First-principles data

When a two-dimensional NbOCl2 monolayer with the NbOI2-type lattice (in a form with no polar shift, on the polar form's lattice) is calculated with DFT (LDA) (remark: not checked against measurements), the ΔE relative to the polar phase is 3.20 meV per 8-atom cell.